Compound  Symmetry  System  Theory  Remark  Result
Ba4Sb3  I-43d  -  LAK  -  density of states within about 0.4 eV of the Fermi level 0.962 states/eV per atom
Sr2Pd4CuGa3  P-4m2  -  LDA  -  density of states within about 0.4 eV of the Fermi level 0.479 states/eV per atom
ScMnS2  P4/mmm  -  r²SCAN+SOC  -  density of states within about 0.4 eV of the Fermi level 0.380 states/eV per atom; largest spin moment on one atom 4.283 μB; largest orbital moment on one atom, in size 0.008 μB
La2PdCu3Al4  P-4m2  neutral La-on-Pd antisite, 40-atom cell  r²SCAN+SOC  -  density of states within about 0.4 eV of the Fermi level 0.554 states/eV per atom
Ba2Sr3InGa5  P-6m2  neutral Ga-site vacancy (4-fold site), cell size N_atoms = 33  HSE06  -  density of states within about 0.4 eV of the Fermi level 0.498 states/eV per atom
Y3Sc2  R-3m  -  PBEsol  -  density of states within about 0.4 eV of the Fermi level 1.591 states/eV per atom
NbNi9Si2  P4/mmm  Sb at the Si position, 1 in every 8 substituted  N12  -  density of states within about 0.4 eV of the Fermi level 0.546 states/eV per atom
CoCu2Al2  I4mm  -  r2SCAN  -  density of states within about 0.4 eV of the Fermi level 0.437 states/eV per atom; spin polarisation near the Fermi level -23.73 %; largest spin moment on one atom 0.933 μB
Hf2TaMoSi2  Pmc21  neutral Mo-on-Hf antisite (9-fold site), 24-atom cell  r²SCAN+SOC  -  density of states within about 0.4 eV of the Fermi level 0.347 states/eV per atom
Rh5Pt2  I4/mmm  -  SOGGA  -  density of states within about 0.4 eV of the Fermi level 1.460 states/eV per atom
LaSnO  P4/nmm  N substituting for O, 1 in 8  PBEsol  doubtful  density of states within about 0.4 eV of the Fermi level 0.313 states/eV per atom
FeAl  Pm-3m  Os substituting for Fe, 1 in 16  r2SCAN  doubtful  density of states within about 0.4 eV of the Fermi level 0.775 states/eV per atom; spin polarisation near the Fermi level -63.11 %; net spin moment of the cell 17.11 μB; largest spin moment on one atom 2.018 μB